Relaxed structures from a DFT study of Ge on Te's site in BiSbTe3 (P2/m)

They can include metastable forms and reference structures, such as a clean host or a free molecule. Learned potentials proposed many of the starting structures, and made any amorphous part.

A periodic cell (Bi10GeSb10Te29, charge -2), relaxed in r2SCAN+rVV10:
50
Lattice="-7.5259 8.6777 0.0044 5.0161 4.3389 10.3884 2.5098 8.6777 -10.3928" pbc="T T T"
Bi -2.49 13.036 -8.409
Sb 1.533 10.897 -8.137
Te 0.122 8.649 -6.701
Te 0.103 13.035 -6.695
Te -3.802 15.183 -6.652
Ge 3.733 10.856 -6.431
Te -1.222 6.494 -3.761
Te 2.435 8.7 -3.754
Te -1.218 10.837 -3.784
Te -1.212 15.167 -3.777
Te -5.105 13.024 -3.713
Te 2.442 13.022 -3.731
Sb 1.258 10.825 -2.061
Bi 5.074 12.998 -2.058
Sb 1.236 6.48 -2.005
Bi -2.533 8.677 -2.012
Sb -6.306 10.843 -2.014
Bi -2.501 13.007 -2.022
Sb 1.323 15.173 -1.981
Bi -2.513 17.272 -2.035
Te -3.772 6.506 -0.054
Te -3.752 15.184 -0.055
Te 0.029 4.352 -0.026
Te 0.009 8.675 -0.033
Te 3.762 10.838 -0.026
Te -3.766 10.853 -0.026
Te 0.013 13.005 -0.02
Te 3.759 15.165 -0.048
Te 0.012 17.363 -0.042
Sb -1.258 10.866 1.946
Sb 6.317 10.879 1.944
Sb -1.264 15.167 1.938
Sb -1.281 6.534 1.952
Bi 2.493 8.657 2.001
Bi 2.546 13.037 1.99
Bi 2.345 4.163 2.249
Bi -5.14 8.909 2.242
Te 5.112 8.656 3.638
Te -2.439 8.688 3.671
Te 1.221 10.845 3.713
Te -2.408 12.995 3.661
Te 1.222 15.192 3.707
Te 1.169 6.519 3.753
Te 3.809 6.506 6.609
Te -3.739 10.838 6.58
Te -0.083 8.671 6.682
Te -0.083 13.035 6.676
Bi 2.497 8.716 8.42
Sb -1.306 10.84 8.366
Te -2.501 13.011 10.348

A periodic cell (Bi10GeSb10Te29), relaxed in r2SCAN+rVV10:
50
Lattice="-7.5259 8.6777 0.0044 5.0161 4.3389 10.3884 2.5098 8.6777 -10.3928" pbc="T T T"
Bi -2.497 13.022 -8.409
Sb 1.382 10.812 -7.959
Te 0.028 8.64 -6.667
Te 0.051 13.006 -6.649
Te -3.823 15.092 -6.608
Ge 3.668 10.743 -6.365
Te 2.723 9.181 -4.191
Te -1.207 6.5 -3.756
Te -1.227 10.871 -3.77
Te -1.235 15.157 -3.752
Te -5.129 12.95 -3.699
Te 2.444 13.157 -3.748
Sb 1.331 10.929 -2.243
Bi -2.469 17.375 -2.16
Sb -6.31 10.753 -2.051
Sb 1.172 6.31 -1.978
Bi -2.467 8.706 -1.972
Bi -2.533 12.993 -1.952
Bi 5.087 13.026 -2.012
Sb 1.278 15.2 -1.974
Te 0.068 4.408 -0.13
Te 3.77 15.173 -0.054
Te -3.748 6.494 -0.031
Te 0.003 8.677 0.013
Te -3.797 10.808 0.022
Te 3.758 10.828 -0.018
Te -0.002 12.991 -0.031
Te -0.067 17.346 0.002
Te 3.69 6.378 0.099
Sb -1.259 6.563 1.924
Sb -1.285 10.809 1.909
Sb 6.275 10.838 1.942
Bi 2.523 8.718 2.024
Bi 2.478 13.011 1.971
Sb -1.242 15.177 1.98
Bi 2.481 4.338 2.273
Bi -5.182 8.77 2.321
Te -2.44 8.647 3.674
Te 5.112 8.664 3.681
Te 1.203 10.854 3.73
Te -2.417 12.971 3.712
Te 1.202 15.175 3.719
Te 1.206 6.555 3.783
Te 3.8 6.476 6.596
Te -3.647 10.851 6.616
Te -0.1 8.669 6.673
Te -0.059 12.989 6.685
Bi 2.44 8.683 8.364
Sb -1.241 10.879 8.427
Te -2.491 12.982 10.359

A periodic cell (Bi10GeSb10Te29, charge -1, atomic moments summing to 0.6 μB), relaxed in r2SCAN+rVV10:
50
Lattice="-7.5259 8.6777 0.0044 5.0161 4.3389 10.3884 2.5098 8.6777 -10.3928" pbc="T T T"
Bi -2.498 13.023 -8.403
Sb 1.471 10.884 -8.032
Te 0.105 8.663 -6.674
Te 0.086 13.027 -6.665
Te -3.799 15.16 -6.625
Ge 3.732 10.84 -6.424
Te -1.221 6.508 -3.763
Te 2.474 8.755 -3.806
Te -1.225 10.843 -3.78
Te -1.209 15.166 -3.768
Te -5.111 13.025 -3.721
Te 2.461 13.018 -3.737
Sb 1.271 10.823 -2.118
Sb 1.219 6.451 -2.012
Bi -2.525 8.688 -1.995
Sb -6.303 10.826 -2.034
Bi -2.515 13.007 -2.002
Bi 5.088 12.995 -2.039
Sb 1.321 15.176 -1.999
Bi -2.514 17.278 -2.041
Te 0.05 4.383 -0.059
Te -3.774 6.506 -0.045
Te 0 8.673 -0.014
Te -3.777 10.845 -0.007
Te 3.766 10.839 -0.011
Te 0.003 13.013 -0.005
Te -3.771 15.173 -0.041
Te 3.764 15.176 -0.037
Te 0.01 17.355 -0.024
Sb -1.271 6.54 1.929
Sb -1.273 10.857 1.926
Sb -1.269 15.166 1.93
Bi 2.503 8.675 2.016
Sb 6.31 10.873 1.95
Bi 2.513 13.035 1.991
Bi 2.36 4.206 2.298
Bi -5.143 8.859 2.283
Te -2.44 8.676 3.676
Te 5.108 8.672 3.653
Te 1.212 10.846 3.723
Te -2.429 12.991 3.673
Te 1.197 15.188 3.71
Te 1.171 6.529 3.776
Te 3.812 6.502 6.606
Te -3.732 10.838 6.594
Te -0.077 8.661 6.68
Te -0.078 13.026 6.672
Bi 2.495 8.703 8.403
Sb -1.294 10.861 8.381
Te -2.481 12.998 10.334

A periodic cell (Bi10GeSb10Te29, charge -2), relaxed in r2SCAN+rVV10:
50
Lattice="-7.5259 8.6777 0.0044 5.0161 4.3389 10.3884 2.5098 8.6777 -10.3928" pbc="T T T"
Sb 1.268 10.852 -8.402
Bi -2.524 13.049 -8.34
Te 0.099 8.674 -6.691
Te 0.094 13.003 -6.682
Te -3.781 15.223 -6.655
Te -1.229 6.533 -3.761
Te 2.423 8.688 -3.723
Te -1.246 10.834 -3.698
Te -5.101 12.981 -3.651
Te 2.414 13.011 -3.706
Te -1.23 15.145 -3.741
Sb 1.177 6.475 -2.066
Bi -2.49 17.314 -2.057
Sb 1.243 10.826 -1.998
Bi 5.038 13.027 -2.029
Sb 1.201 15.168 -2.035
Bi -2.595 8.824 -1.808
Sb -6.123 10.838 -1.799
Bi -2.612 12.863 -1.828
Te -0.012 4.354 -0.016
Te -3.761 6.47 0.005
Te 3.767 6.539 -0.01
Te 0.019 8.656 0.007
Ge -3.764 10.846 -0.001
Te 3.765 10.832 0.003
Te 0.017 13.023 -0.021
Te 7.516 13.002 0.007
Te 3.769 15.192 -0.011
Te 0.003 17.355 -0.006
Bi 2.592 4.194 1.813
Bi -4.911 8.823 1.829
Sb -1.406 10.838 1.79
Sb 6.325 10.851 2.026
Bi 2.491 12.996 2.016
Sb -1.255 15.189 1.976
Sb -1.175 6.528 2.052
Bi 2.469 8.702 2.095
Te -2.432 12.976 3.628
Te 1.255 2.175 3.694
Te 5.115 8.637 3.705
Te -2.416 8.703 3.652
Te 1.176 10.872 3.727
Te 1.207 15.172 3.749
Te 1.237 6.478 3.757
Te -3.709 10.851 6.633
Te 3.848 6.476 6.656
Te -0.094 8.706 6.674
Te -0.072 13.051 6.753
Bi 2.55 8.648 8.287
Sb -1.25 10.833 8.4

A periodic cell (Bi10GeSb10Te29), relaxed in r2SCAN+rVV10:
50
Lattice="-7.5259 8.6777 0.0044 5.0161 4.3389 10.3884 2.5098 8.6777 -10.3928" pbc="T T T"
Sb 1.216 10.833 -8.398
Bi -2.484 13.037 -8.423
Te 0.059 8.599 -6.755
Te 0.074 13.011 -6.707
Te -3.769 15.229 -6.687
Te 3.588 10.734 -6.468
Te -1.098 10.706 -3.933
Te -1.088 15.288 -3.9
Te -1.22 6.513 -3.753
Te 2.447 8.605 -3.665
Te -5.118 13.034 -3.715
Te 2.431 13.017 -3.691
Te -1.237 19.481 -3.706
Bi -2.383 12.853 -2.277
Bi -2.432 8.683 -2.117
Bi -2.443 17.258 -2.074
Sb 1.297 10.805 -2.012
Bi 5.057 13.018 -2.025
Sb 1.231 15.199 -2.048
Sb 1.262 6.466 -1.928
Sb -6.127 10.987 -1.79
Te 0.012 13.022 -0.098
Te 0.007 0.04 0.015
Te -3.748 6.586 0.012
Te -0.007 8.671 -0.008
Te 3.752 10.781 -0.012
Ge -3.768 11.605 -0.013
Te -3.77 14.635 0
Te 3.77 15.187 0.001
Te -0.006 17.308 0.001
Te -0.022 4.36 0.089
Sb -1.505 10.962 1.735
Sb 6.273 10.846 1.927
Bi 2.466 12.95 1.987
Sb -1.225 15.141 2.029
Sb -1.242 6.606 2.074
Bi 2.433 8.674 2.096
Bi -5.07 8.775 2.093
Bi 2.34 4.242 2.291
Te 5.115 8.651 3.668
Te -2.446 8.782 3.666
Te 1.212 10.815 3.716
Te -2.425 12.957 3.724
Te 1.222 15.172 3.74
Te 1.123 6.619 3.922
Te 3.825 6.501 6.664
Te -0.044 8.764 6.725
Te -0.089 13.075 6.76
Bi 2.527 8.641 8.388
Sb -1.204 10.875 8.452

A periodic cell (Bi10GeSb10Te29, charge -2), relaxed in r2SCAN+rVV10:
50
Lattice="-7.5259 8.6777 0.0044 5.0161 4.3389 10.3884 2.5098 8.6777 -10.3928" pbc="T T T"
Sb 1.362 10.68 -8.644
Bi -2.467 13.046 -8.303
Te 0.13 8.682 -6.789
Te 3.694 10.827 -6.696
Te 0.112 12.991 -6.718
Te -3.823 15.233 -6.665
Te -1.212 6.492 -3.791
Te -1.215 10.84 -3.782
Te -1.218 15.201 -3.788
Te 2.422 8.703 -3.679
Te -5.125 13.011 -3.666
Te 2.453 13.014 -3.652
Bi -2.53 13.009 -2.072
Sb 1.268 15.167 -2.055
Sb 1.243 6.456 -2.028
Bi -2.484 8.663 -2.037
Sb 1.241 10.868 -1.974
Bi -2.485 17.341 -2.028
Bi 5.178 13.007 -1.865
Sb -6.409 10.673 -1.788
Te -0.006 4.349 -0.025
Te -3.746 6.493 0.004
Te 3.761 6.506 -0.004
Te 0.002 8.673 -0.001
Te 3.743 10.838 0.009
Te -3.747 10.853 -0.018
Te -0.005 13.023 -0.011
Te 3.744 15.196 -0.015
Te 0.002 17.341 0.016
Ge -0.001 21.688 -0.004
Sb 6.399 10.998 1.783
Bi -5.183 8.68 1.858
Bi 2.478 4.345 2.021
Sb -1.271 6.51 2.044
Sb -1.248 10.815 1.962
Bi 2.478 13.027 2.03
Sb -1.252 15.227 2.018
Bi 2.52 8.682 2.061
Te -2.456 8.676 3.637
Te 5.12 8.685 3.656
Te -2.425 12.992 3.671
Te 1.214 6.489 3.784
Te 1.21 10.851 3.776
Te 1.206 15.198 3.788
Te 3.816 6.457 6.659
Te -0.118 8.71 6.713
Te -3.7 10.863 6.688
Te -0.134 13.009 6.778
Bi 2.465 8.642 8.3
Sb -1.362 10.984 8.62

A periodic cell (Bi10GeSb10Te29), relaxed in r2SCAN+rVV10:
50
Lattice="-7.5259 8.6777 0.0044 5.0161 4.3389 10.3884 2.5098 8.6777 -10.3928" pbc="T T T"
Bi -2.519 13.109 -8.295
Sb 1.113 10.748 -8.16
Te 3.702 10.804 -6.598
Te 0.019 13.133 -6.551
Te -3.808 15.308 -6.646
Te -0.032 8.545 -6.543
Te -4.985 13.218 -3.854
Te -1.211 10.844 -3.759
Te -1.204 6.444 -3.747
Te 2.472 13.006 -3.657
Te -1.158 15.238 -3.745
Te 2.405 8.668 -3.619
Sb -6.164 10.657 -2.212
Sb 1.288 6.437 -2.088
Bi -2.522 13.039 -2.093
Bi -2.449 8.645 -2.034
Sb 1.269 10.857 -1.963
Sb 1.245 15.127 -1.964
Bi -2.433 17.357 -1.974
Bi 5.171 13.129 -1.859
Te -3.727 10.866 -0.078
Ge -0.019 0.855 -0.047
Te 0.002 3.794 0.009
Te -3.756 6.505 -0.003
Te -0.012 8.663 0.013
Te 3.775 10.876 -0.001
Te -0.006 13.034 -0.001
Te -3.772 15.152 0.012
Te 0.016 17.37 0.016
Te 3.723 15.208 0.073
Bi -5.302 8.796 1.758
Sb -1.272 10.779 1.948
Sb -1.209 15.178 1.923
Bi 2.475 8.678 1.982
Bi 2.447 13 2.029
Bi 2.516 4.31 2.074
Sb -1.3 6.514 2.079
Sb 6.249 10.883 2.115
Te -2.455 8.633 3.62
Te 5.137 8.693 3.645
Te 1.178 10.797 3.715
Te -2.427 12.987 3.691
Te 1.236 6.504 3.772
Te 1.203 15.196 3.754
Te 3.811 6.508 6.592
Te 0.003 12.857 6.555
Te -0.084 8.689 6.71
Te -3.733 10.878 6.672
Sb -1.219 10.802 8.284
Bi 2.561 8.631 8.427

A periodic cell (Bi10GeSb10Te29), relaxed in r2SCAN+rVV10:
50
Lattice="-7.5259 8.6777 0.0044 5.0161 4.3389 10.3884 2.5098 8.6777 -10.3928" pbc="T T T"
Bi -2.492 13.009 -8.41
Sb 1.375 10.828 -7.979
Te 0.047 8.653 -6.667
Te 0.059 13.01 -6.65
Te -3.807 15.112 -6.611
Ge 3.64 10.693 -6.377
Te 2.644 9.04 -4.045
Te -1.207 6.517 -3.763
Te -1.227 10.865 -3.775
Te 2.456 13.102 -3.753
Te -1.222 15.163 -3.751
Te -5.116 12.996 -3.734
Sb 1.308 10.893 -2.213
Sb -6.295 10.786 -2.057
Bi -2.494 17.314 -2.062
Sb 1.207 6.378 -2.042
Bi -2.49 8.713 -1.969
Bi -2.535 13.002 -1.966
Bi 5.1 13.002 -2.03
Sb 1.292 15.19 -2
Te 0.107 4.452 -0.142
Te 3.721 6.447 0.016
Te -3.752 6.501 -0.032
Te 0 8.685 0.004
Te -3.794 10.829 0.006
Te 3.759 10.834 -0.005
Te -0.011 13.008 -0.018
Te 3.781 15.181 -0.044
Te -0.031 17.346 -0.001
Sb -1.266 6.557 1.901
Sb -1.295 10.823 1.901
Sb 6.291 10.853 1.942
Sb -1.276 15.175 1.932
Bi 2.519 8.696 2.02
Bi 2.471 13.021 1.982
Bi -5.162 8.778 2.304
Bi 2.387 4.231 2.408
Te -2.44 8.651 3.672
Te 5.109 8.682 3.665
Te 1.195 10.851 3.725
Te -2.442 12.968 3.705
Te 1.179 15.177 3.707
Te 1.187 6.544 3.808
Te 3.811 6.491 6.603
Te -3.677 10.829 6.617
Te -0.085 8.664 6.67
Te -0.056 13.009 6.664
Bi 2.477 8.688 8.382
Sb -1.255 10.883 8.377
Te -2.474 12.991 10.33

A periodic cell (Bi10GeSb10Te29), relaxed in r2SCAN+rVV10:
50
Lattice="-7.5259 8.6777 0.0044 5.0161 4.3389 10.3884 2.5098 8.6777 -10.3928" pbc="T T T"
Bi -2.502 12.942 -8.419
Sb 1.465 10.951 -8.002
Te 0.06 8.651 -6.683
Te 0.041 13.046 -6.685
Te -3.784 15.174 -6.688
Ge 3.665 10.964 -6.21
Te 2.653 12.652 -4.203
Te -1.242 6.522 -3.779
Te 2.415 8.572 -3.834
Te -1.23 10.836 -3.833
Te -1.217 15.192 -3.791
Te -5.119 13.032 -3.714
Sb 1.328 10.768 -2.289
Bi 5.068 12.915 -2.214
Bi -2.482 13.032 -2.077
Bi -2.573 17.242 -2.076
Sb 1.191 6.439 -1.98
Bi -2.507 8.729 -2.018
Sb -6.257 10.876 -1.974
Sb 1.285 15.381 -1.895
Te 0.029 17.314 -0.156
Te 3.779 10.858 -0.086
Te -3.763 15.184 -0.079
Te 3.756 15.202 -0.071
Te -0.001 4.351 -0.02
Te 0.011 8.695 -0.043
Te -3.796 10.901 -0.022
Te -0.005 13.001 -0.041
Te -3.771 6.591 0.06
Bi -4.975 8.6 1.926
Sb -1.237 10.899 1.914
Bi 2.494 13.029 1.917
Sb -1.282 15.131 1.891
Sb -1.177 6.588 1.96
Bi 2.55 8.714 1.96
Sb 6.267 10.942 2.031
Bi 2.309 4.231 2.347
Te -2.418 8.668 3.63
Te 5.123 8.681 3.636
Te -2.425 13.018 3.637
Te 1.215 10.869 3.684
Te 1.187 15.159 3.682
Te 1.231 6.622 3.79
Te 3.838 6.506 6.537
Te -3.656 10.812 6.553
Te -0.079 8.698 6.664
Te -0.077 13.09 6.676
Bi 2.565 8.6 8.248
Sb -1.282 10.955 8.362
Te -2.521 12.992 10.293

A periodic cell (Bi20GeSb20Te59, charge -1, atomic moments summing to 0.6 μB), relaxed in r2SCAN+rVV10:
100
Lattice="10.0357 4.3389 -10.3972 -2.5098 13.0166 10.3928 12.5419 4.3389 10.384" pbc="T T T"
Te 7.611 4.326 -6.674
Ge 11.231 6.506 -6.496
Te 6.343 6.512 -3.759
Te 13.862 6.521 -3.783
Te 10.009 8.662 -3.75
Te 10.004 4.392 -3.743
Bi 12.587 8.718 -2.073
Sb 8.772 10.859 -2.071
Bi 5.01 4.326 -2.003
Sb 8.781 6.523 -2.035
Sb 16.313 6.52 -2.035
Te 3.757 2.179 -0.014
Te 7.539 4.346 -0.024
Te 3.755 6.493 -0.017
Te 11.303 6.516 -0.015
Te 7.535 8.677 -0.014
Te 15.068 8.682 -0.012
Te 11.294 10.853 -0.018
Te 7.53 13.011 -0.02
Bi 10.034 4.349 1.999
Sb 6.267 6.505 1.963
Sb 13.822 6.511 1.962
Bi 2.511 8.661 2.016
Bi 10.025 8.678 2
Bi 17.573 8.698 1.995
Sb 6.295 10.845 1.971
Sb 13.813 10.851 1.965
Bi 10.045 13.038 1.997
Bi 17.568 13.014 1.996
Sb 6.302 15.198 1.957
Sb 13.803 15.206 1.951
Bi 2.397 4.197 2.285
Sb 21.513 10.867 2.313
Bi 9.932 17.511 2.264
Te 5.088 4.315 3.693
Te 8.705 6.503 3.722
Te 16.257 6.513 3.72
Te 5.094 8.665 3.672
Te 12.617 8.673 3.661
Te 16.246 10.85 3.725
Te 8.726 10.857 3.722
Te 5.1 13.017 3.659
Te 12.625 13.023 3.657
Te 20.141 13.032 3.721
Te 16.239 15.185 3.702
Te 12.612 17.363 3.678
Te 1.175 6.516 3.779
Te 8.71 15.177 3.76
Te 3.844 6.539 6.64
Te 11.368 6.515 6.633
Te 11.367 10.847 6.636
Te 3.831 10.868 6.626
Te 3.825 15.196 6.633
Te 11.365 15.198 6.626
Te 18.879 15.178 6.619
Te 7.482 4.356 6.704
Te -0.066 8.691 6.683
Te 7.482 8.688 6.696
Te 14.977 8.684 6.698
Te 7.464 13.029 6.677
Te 14.984 13.034 6.683
Te 14.989 17.37 6.676
Bi 10.051 13.017 8.338
Sb 6.261 15.195 8.349
Bi 17.586 17.346 8.315
Bi 10.054 17.371 8.349
Bi 10.079 4.349 8.384
Sb 6.323 6.523 8.425
Sb 13.79 6.514 8.406
Bi 2.495 8.725 8.367
Bi 10.075 8.673 8.383
Sb 6.257 10.84 8.358
Sb 13.78 10.812 8.43
Sb -1.268 10.888 8.435
Bi 2.495 13.033 8.386
Bi 17.532 12.96 8.38
Sb 13.803 15.176 8.368
Te 8.799 6.51 10.368
Te 5.028 8.688 10.378
Te 12.569 8.691 10.364
Te 1.236 10.868 10.367
Te 8.794 10.858 10.377
Te -2.483 13.009 10.376
Te 5.032 13.039 10.356
Te 12.542 13.014 10.378
Te 8.79 15.196 10.368
Te 16.308 15.185 10.376
Te 12.55 17.359 10.378
Te 16.311 19.521 10.376
Sb 3.763 15.198 12.344
Sb 11.315 10.845 12.354
Bi 7.522 13.032 12.396
Sb 11.3 15.19 12.36
Bi 15.044 17.351 12.399
Te 10.107 13.003 14.053
Te 6.196 15.188 14.111
Te 13.735 15.168 14.119
Te 10.107 17.346 14.058
Te 8.852 15.2 17.025
Te 12.465 17.371 17.087

A periodic cell (Bi20GeSb20Te59, charge -2), relaxed in r2SCAN+rVV10:
100
Lattice="10.0357 4.3389 -10.3972 -2.5098 13.0166 10.3928 12.5419 4.3389 10.384" pbc="T T T"
Te 7.616 4.331 -6.671
Ge 11.231 6.513 -6.391
Te 9.992 4.363 -3.76
Te 6.339 6.501 -3.775
Te 13.856 6.507 -3.808
Te 9.986 8.65 -3.76
Bi 12.58 8.726 -2.087
Sb 8.763 10.842 -2.069
Bi 5 4.326 -2.001
Sb 8.771 6.519 -2.044
Sb 16.294 6.52 -2.044
Te 3.755 2.174 -0.018
Te 7.531 4.341 -0.027
Te 3.753 6.493 -0.031
Te 11.295 6.515 -0.016
Te 7.529 8.668 -0.021
Te 15.055 8.675 -0.018
Te 11.285 10.843 -0.017
Te 7.527 13.01 -0.017
Bi 10.027 4.351 1.998
Sb 6.245 6.487 1.969
Sb 13.816 6.516 1.96
Bi 2.494 8.629 2.015
Bi 10.017 8.68 2.003
Bi 17.589 8.696 1.996
Sb 6.284 10.84 1.973
Sb 13.808 10.855 1.953
Bi 17.572 12.999 2.003
Bi 10.027 13.061 1.996
Sb 6.297 15.204 1.968
Sb 13.778 15.217 1.955
Bi 2.37 4.135 2.274
Sb 21.583 10.845 2.288
Bi 9.892 17.564 2.263
Te 5.067 4.327 3.707
Te 8.691 6.511 3.731
Te 16.247 6.525 3.731
Te 5.08 8.666 3.674
Te 12.612 8.685 3.668
Te 8.714 10.865 3.729
Te 16.242 10.855 3.734
Te 5.088 13.016 3.668
Te 12.61 13.033 3.66
Te 20.151 13.036 3.713
Te 16.231 15.189 3.719
Te 12.6 17.388 3.693
Te 1.168 6.504 3.783
Te 8.694 15.2 3.771
Te 3.828 6.522 6.623
Te 11.359 6.5 6.632
Te 11.364 10.832 6.629
Te 3.824 10.85 6.624
Te 3.818 15.179 6.632
Te 11.357 15.185 6.611
Te 18.868 15.174 6.61
Te 7.469 4.335 6.698
Te -0.077 8.684 6.689
Te 7.468 8.669 6.694
Te 14.979 8.668 6.689
Te 7.454 13.009 6.675
Te 14.98 13.016 6.674
Te 14.986 17.353 6.669
Bi 10.048 13.008 8.338
Sb 6.257 15.205 8.349
Bi 17.579 17.341 8.325
Bi 10.049 17.375 8.337
Bi 10.066 4.347 8.391
Sb 6.313 6.519 8.438
Sb 13.786 6.503 8.408
Bi 2.484 8.729 8.383
Bi 10.07 8.664 8.389
Sb 6.249 10.84 8.368
Sb 13.785 10.805 8.434
Sb -1.27 10.875 8.444
Bi 17.526 12.949 8.388
Bi 2.486 13.033 8.396
Sb 13.799 15.171 8.363
Te 8.764 6.514 10.35
Te 5.018 8.682 10.383
Te 12.557 8.686 10.368
Te 8.782 10.85 10.375
Te 1.242 10.862 10.373
Te -2.498 13.018 10.383
Te 5.018 13.031 10.367
Te 12.54 13.017 10.37
Te 8.781 15.19 10.365
Te 16.299 15.179 10.373
Te 12.541 17.356 10.375
Te 16.304 19.519 10.381
Sb 11.309 10.83 12.377
Bi 7.507 13.017 12.405
Sb 3.744 15.201 12.372
Sb 11.294 15.186 12.359
Bi 15.036 17.346 12.401
Te 10.101 13.025 14.064
Te 6.193 15.198 14.125
Te 13.727 15.17 14.124
Te 10.105 17.363 14.065
Te 8.853 15.192 17.027
Te 12.471 17.355 17.088

A periodic cell (Bi20GeSb20Te59), relaxed in r2SCAN+rVV10:
100
Lattice="10.0357 4.3389 -10.3972 -2.5098 13.0166 10.3928 12.5419 4.3389 10.384" pbc="T T T"
Te 7.544 4.291 -6.636
Ge 11.147 6.339 -6.509
Te 10.297 4.903 -4.227
Te 6.309 6.503 -3.787
Te 13.974 6.562 -3.822
Te 9.979 8.793 -3.779
Sb 8.819 6.626 -2.221
Sb 16.359 6.527 -2.054
Bi 12.613 8.755 -2.076
Sb 8.764 10.913 -2.074
Bi 5.013 4.298 -1.974
Te 11.31 6.515 -0.056
Te 3.75 2.159 0.002
Te 7.543 4.347 -0.017
Te 7.544 8.623 -0.039
Te 15.058 8.674 -0.043
Te 11.302 10.849 -0.049
Te 7.512 13.022 0.013
Te 7.548 17.345 0.007
Te 3.73 6.426 0.05
Sb 6.303 6.517 1.929
Sb 13.798 6.489 1.921
Sb 13.828 10.813 1.935
Bi 10.05 4.353 1.973
Bi 2.518 8.673 2.015
Bi 10.044 8.656 1.971
Bi 17.553 8.671 2.007
Sb 6.284 10.819 1.988
Bi 10.009 13.002 1.993
Bi 17.559 13.003 1.99
Sb 6.281 15.159 1.953
Sb 13.776 15.144 2.078
Sb 21.412 10.776 2.312
Bi 9.947 17.385 2.256
Bi 2.424 4.215 2.405
Te 12.633 8.695 3.648
Te 5.123 4.342 3.72
Te 8.736 6.519 3.713
Te 16.232 6.507 3.72
Te 5.101 8.673 3.677
Te 8.737 10.837 3.724
Te 16.229 10.85 3.725
Te 5.08 12.999 3.661
Te 12.621 13.008 3.683
Te 20.121 13.015 3.727
Te 16.255 15.2 3.72
Te 12.636 17.358 3.704
Te 1.18 6.535 3.812
Te 8.71 15.118 3.786
Te 3.862 6.532 6.613
Te 11.377 6.502 6.626
Te 3.823 10.839 6.591
Te 11.379 10.827 6.641
Te 3.809 15.148 6.635
Te 11.382 15.179 6.588
Te 18.849 15.161 6.619
Te 7.515 4.337 6.689
Te 7.504 8.636 6.665
Te -0.094 8.7 6.675
Te 14.982 8.659 6.709
Te 7.457 12.983 6.662
Te 14.984 12.992 6.694
Te 15.004 17.34 6.66
Bi 10.102 17.454 8.211
Bi 2.499 8.71 8.342
Sb 6.258 10.763 8.291
Bi 10.056 13.019 8.338
Sb 13.8 15.157 8.35
Bi 17.578 17.358 8.314
Bi 10.094 4.344 8.381
Sb 6.329 6.513 8.432
Sb 13.795 6.509 8.403
Bi 10.099 8.66 8.4
Bi 2.432 13.009 8.374
Bi 17.527 12.954 8.387
Sb 6.172 15.014 8.411
Sb 13.768 10.779 8.466
Sb -1.284 10.895 8.479
Te 5.037 8.694 10.345
Te 5.069 13.088 10.266
Te 8.808 15.208 10.348
Te 12.513 17.354 10.34
Te 8.774 6.501 10.363
Te 12.581 8.662 10.397
Te 1.261 10.846 10.362
Te 8.8 10.851 10.371
Te 12.54 13 10.381
Te 16.299 15.162 10.383
Te 16.333 19.517 10.398
Sb 11.303 10.818 12.334
Sb 11.29 15.182 12.338
Sb 3.782 15.258 12.315
Bi 7.563 13.053 12.38
Bi 15.021 17.344 12.399
Te 10.117 17.362 14.049
Te 10.109 13.009 14.054
Te 6.216 15.212 14.097
Te 13.724 15.179 14.123
Te 8.855 15.179 17.02
Te 12.431 17.337 17.073

A periodic cell (Bi20GeSb20Te59), relaxed in r2SCAN+rVV10:
100
Lattice="10.0357 4.3389 -10.3972 -2.5098 13.0166 10.3928 12.5419 4.3389 10.384" pbc="T T T"
Te 7.535 4.277 -6.656
Ge 11.122 6.279 -6.47
Te 10.278 4.857 -4.153
Te 6.303 6.515 -3.767
Te 13.965 6.557 -3.796
Te 9.983 8.794 -3.765
Sb 8.81 6.617 -2.192
Sb 16.358 6.528 -2.056
Bi 12.612 8.742 -2.069
Sb 8.759 10.916 -2.103
Bi 5.005 4.303 -1.968
Te 11.307 6.517 -0.054
Te 3.743 2.163 0.004
Te 7.542 4.352 -0.019
Te 3.733 6.431 0.047
Te 7.545 8.629 -0.024
Te 15.058 8.681 -0.042
Te 11.306 10.845 -0.046
Te 7.516 13.017 0.01
Sb 6.3 6.523 1.919
Sb 13.798 6.486 1.919
Sb 13.817 10.817 1.927
Sb 6.283 15.151 1.933
Bi 10.042 4.351 1.975
Bi 2.522 8.66 2.028
Bi 10.044 8.661 1.98
Bi 17.55 8.673 2
Sb 6.283 10.814 1.989
Bi 10.025 12.995 1.99
Bi 17.556 12.991 1.983
Sb 13.781 15.155 2.076
Sb 21.402 10.783 2.339
Bi 9.941 17.379 2.251
Bi 2.391 4.165 2.48
Te 12.624 8.682 3.639
Te 5.111 4.313 3.713
Te 8.724 6.508 3.704
Te 16.228 6.5 3.708
Te 5.104 8.659 3.675
Te 8.74 10.827 3.718
Te 16.229 10.839 3.712
Te 5.088 12.997 3.655
Te 12.617 12.995 3.668
Te 20.104 13.009 3.723
Te 16.256 15.189 3.701
Te 12.628 17.346 3.685
Te 1.175 6.515 3.814
Te 8.717 15.1 3.764
Te 3.86 6.536 6.621
Te 11.374 6.515 6.636
Te 3.823 10.857 6.605
Te 11.384 15.191 6.614
Te 18.848 15.165 6.634
Te 7.515 4.354 6.699
Te 7.52 8.649 6.681
Te -0.075 8.706 6.676
Te 14.986 8.673 6.716
Te 11.383 10.839 6.657
Te 7.468 12.99 6.674
Te 14.987 13.004 6.712
Te 3.801 15.161 6.653
Te 15.01 17.349 6.677
Bi 2.505 8.715 8.34
Sb 6.255 10.76 8.296
Bi 17.583 17.35 8.32
Bi 10.109 17.439 8.258
Bi 10.092 4.338 8.379
Sb 6.328 6.527 8.436
Sb 13.79 6.51 8.403
Bi 10.108 8.659 8.415
Bi 17.514 12.942 8.417
Bi 2.428 13.011 8.39
Bi 10.059 13.012 8.35
Sb 6.176 15.018 8.4
Sb 13.801 15.153 8.359
Sb 13.766 10.778 8.471
Sb -1.284 10.896 8.49
Te 5.035 8.693 10.341
Te 5.064 13.078 10.268
Te 8.789 6.498 10.369
Te 12.59 8.668 10.397
Te 1.246 10.847 10.362
Te 8.804 10.85 10.382
Te -2.483 13.004 10.395
Te 12.54 12.996 10.389
Te 8.812 15.208 10.358
Te 16.298 15.16 10.402
Te 12.524 17.352 10.356
Te 16.331 19.515 10.394
Sb 11.298 10.812 12.326
Sb 11.293 15.179 12.343
Sb 3.774 15.256 12.307
Bi 7.563 13.059 12.387
Bi 15.025 17.343 12.409
Te 10.103 12.992 14.044
Te 10.107 17.351 14.038
Te 6.204 15.204 14.087
Te 13.731 15.161 14.121
Te 8.852 15.185 17.032
Te 12.441 17.35 17.09
